Computed values

We ran EAM (force field) on AlTa4TiW2 in #123 (1/1 superlattice) (remark: doubtful: it relaxed to a cell whose proportions differ from the given one's by over 8%) and found that its compression modulus is 171 GPa.
When MoNi3 in #221 is calculated with SevenNet-l3i5 (machine-learned potential), the compression modulus is 255 GPa.
We ran PBEsol on BaMgCoGa2 in P4/mmm and found that its compression modulus is 65 GPa.
We ran PET-OMat-S (machine-learned potential) on PdPtSi in #129 (1/1 superlattice) and found that its compression modulus is 172 GPa.